| Formula | Symmetry | System | Method | Remark | Result |
|---|---|---|---|---|---|
| amorphous InGaO_x (In/Ga = 1/5) | - | O atom (bonded to 3 Ga at 1.82 to 2.02 Å), quenched, defect-free, sample ID 4 | r2SCAN | such values missed their lab check; a learned potential made the glass | ¹⁷O C_Q 4.36 MHz; electric-field-gradient (EFG) asymmetry η 0.85 |
| V_O defect in the interface region of a-HfO₂ on a-Al₂O₃ | - | z = 0.9 Å into a-HfO₂ (z = 0 at interface 1), bonding neighbors: 1 Al, 2 Hf | r2SCAN | one site in one model; the defect moves or rebonds away from this site; not converged with the cell's size; a lower structure may be missing; the same calculation in HSE06 missed its lab check | (+2/0) charge transition level above the a-HfO₂ VBM 3.28 eV |
| wurtzite AlN | P63mc | Pt on Al's site, charge +1, spin 1, about C3v symmetry, nucleus: Pt with 4 N at 2.03 to 2.05 Å, part of the defect and with the most spin | PBEsol on HSE06 geometries | - | net spin within the atom's Voronoi cell 0.827 electrons |
| H interstitial in 3:1:2 (In:Si:Zn) amorphous In-Si-Zn oxide | - | average of 6 sites, each surrounded by 1 In + 1 Zn | HSE06 | a learned potential made the glass; not checked against measurements; in r2SCAN it would probably ionise first at some sites; a larger cell would probably lower r2SCAN's barrier at some sites | E_a,min of the single hop from H on metal to hydroxyl, q = -1 1.19 eV |
| Si₀.₅Ge₀.₅(100), dimers OH-terminated on Si and H-terminated on Ge, alternating sides along the row | - | band of the Ge-H stretch of GeH bonded to Ge and two Si (one mode per cell) at the reacting site before the step O-H* + SiMe3(NMe2) → O-SiMe3* + HNMe2, computational cell 1.2 nm² in area | rev-vdW-DF2 | one random arrangement of the alloy | ⟨d⟩ of the stretching bonds 1.559 Å |
| pristine Ta(110) | - | ordered monolayer of the phosphonic acid C12H24F3O3P (R-PO(OH)2 → RPO3H* + ½ H2, R = 12,12,12-trifluorododecyl), molecules packed at 3.72 per nm², 2 to a cell | optB88-vdW on rev-vdW-DF2 geometries | not checked against measurements | monolayer formation energy per molecule from the uncoated substrate and the vapor (negative values favorable) -4.58 eV |
| Ge(100)-(2×1):H,SH (one of each per dimer, SH at the same end of every dimer in a row) | - | band of the bend of GeH bonded to three Ge (2 modes per cell) at the reacting site before the step S-H* + MoO2Cl2 → S-MoO2Cl* + HCl, computational cell 1.3 nm² in area | PBEsol | not checked against measurements | IR intensity per cell with the field normal to the surface 0.1 km/mol |
| amorphous In-Ga-Zn-O (In:Ga:Zn = 10:1:1) | - | In atom (bonded to 5 O; 3.73 Å from the defect) at an O vacancy with one H 3.1 Å away (charge -1; as H on metal; the missing O was bonded to 4 In; the metals nearest to the vacant site are In at 1.7 Å, In at 1.9 Å, In at 2.2 Å, In at 3.1 Å and In at 3.7 Å) | r2SCAN | such values missed their lab check, which had only other elements; a learned potential made the glass; it may ionize in a larger cell; metals trap two of the electrons, and in HSE06 such forms are almost never as stable as charge +1 | ¹¹⁵In quadrupolar coupling constant C_Q -98 MHz; electric-field-gradient (EFG) asymmetry η 0.61 |
| single F atom on free-standing 1L h-BN with a 5-7-7-5 Stone–Wales defect | - | inequivalent top and bottom sides of the relaxed defect, top assigned to one of them by convention | RPBE-D3(0) on r2SCAN+rVV10 geometries | r2SCAN+rVV10 missed the one such barrier measured; bonds of the sheet break open; the atom heals the defect; partly strain, at r2SCAN+rVV10's lattice constant | ΔE‡ for passage from above, landing-site reference 3.64 eV; E_b (from below, from the landing site) 3.64 eV; energy at the translocation transition state referenced to the gas-phase atom 0.46 eV; transition-state energy for passing through the sheet, relative to ½ F₂ 1.44 eV; ΔE_TS (permeation, pristine-sheet adatom reference) 2.25 eV |
| HfF4(100) | - | reaction Hf(CF3COO)3* + F* + CF3COOH(g) → Hf(CF3COO)4* + HF(g) at a top Hf atom (originally bonded to 6 F), 1.52 nm² cell | ωB97M-V//r2SCAN+rVV10 | not checked against measurements; a state may be metastable | reaction energy of the ligand uptake step 0.81 eV |
| gas-phase reaction WOF₄ + CH₃SH → WO(CH₃S)F₃ + HF | - | - | transition-state theory with Eckart tunneling on PBE0-D3(BJ)//ωB97X-D3(BJ) | the same calculation in ωB97M-V missed its lab check on rates | decadic logarithm of the reaction rate constant in cm³ per molecule per second at 100 °C in the high-pressure limit -19.0; decadic logarithm of the reaction rate constant in cm³ per molecule per second at 200 °C in the high-pressure limit -18.0; decadic logarithm of the reaction rate constant in cm³ per molecule per second at 300 °C in the high-pressure limit -17.3; decadic logarithm of the reaction rate constant in cm³ per molecule per second at 400 °C in the high-pressure limit -16.7 |
| Br-adsorbed ZrN(100) (θ = 1.2 Br/nm², initially adsorbate-free surface) | - | reaction HBr(g) → Br(surface) + 1/2 H2(g), periodic surface cell, 0.84 nm² in area | r2SCAN+rVV10 | not checked against measurements | mean differential reaction energy over the range from zero to this coverage -2.71 eV |